First-principles data

r2SCAN run on amorphous In-Ga-Zn oxide (In:Ga:Zn = 4:2:3), Zn atom (bonded to 4 O; 2.55 Å from the defect) at an O vacancy with one H 3.4 Å away (charge -1; as H on metal; the missing O was bonded to 1 In, 1 Ga and 2 Zn; the metals nearest to the vacant site are In at 1.4 Å, In at 2.1 Å, In at 2.1 Å, Zn at 3.0 Å and Ga at 3.4 Å) (remark: such values missed their lab check; a learned potential made the glass; metals trap two of the electrons, and in HSE06 such forms are almost never as stable as charge +1) finished: ⁶⁷Zn quadrupole coupling constant (C_Q) = 45.7 MHz, electric field gradient asymmetry parameter = 0.36
r2SCAN with semicore states run on In-Ga-Zn oxide (amorphous, 1:1:4 metal atomic ratio), Zn atom (bonded to 4 O at 1.91 to 2.00 Å), pristine structure from quench run 5 (remark: such values missed their lab check; a learned potential made the glass) finished: ⁶⁷Zn quadrupole coupling constant (C_Q) = 20.8 MHz